Calculated properties

SrIr2Zn3 (Cmcm) was studied in DFT (r2SCAN), where its mean Bader charge (Sr) equals 1.41 e, its mean Bader charge (Ir) equals -1.06 e and its mean Bader charge (Zn) equals 0.24 e. Within DFT (r2SCAN), Au5Al4 (Immm) is found to have a mean Bader charge (Au) of -1.45 e and a mean Bader charge (Al) of 1.81 e. Au2In3Al (P-4m2) was studied in DFT (r2SCAN), where its mean Bader charge (Au) equals -1.62 e, its mean Bader charge (In) equals 0.57 e and its mean Bader charge (Al) equals 1.53 e. Within DFT (r2SCAN), monoclinic In6Sn5 (C2/m) is found to have a mean Bader charge (In) of 0.12 e and a mean Bader charge (Sn) of -0.15 e. monoclinic AuCu5Pd12 (C2/m) was studied in DFT (r2SCAN), where its mean Bader charge (Pd) equals -0.10 e, its mean Bader charge (Cu) equals 0.28 e and its mean Bader charge (Au) equals -0.21 e. orthorhombic AlB2CoCr (Amm2) was studied in DFT (r2SCAN), where its mean Bader charge (Cr) equals 0.39 e, its mean Bader charge (Co) equals -0.18 e, its mean Bader charge (Al) equals 1.71 e and its mean Bader charge (B) equals -0.96 e. orthorhombic C2NaO6Yb (Pmc21) was studied in DFT (r2SCAN), where its mean Bader charge (Na) equals 0.89 e, its mean Bader charge (Yb) equals 2.23 e, its mean Bader charge (C) equals 2.38 e and its mean Bader charge (O) equals -1.31 e. orthorhombic ISeZr (Pmmn) was studied in r2SCAN+rVV10, where its mean Bader charge (Zr) equals 1.79 e, its mean Bader charge (Se) equals -1.22 e and its mean Bader charge (I) equals -0.56 e.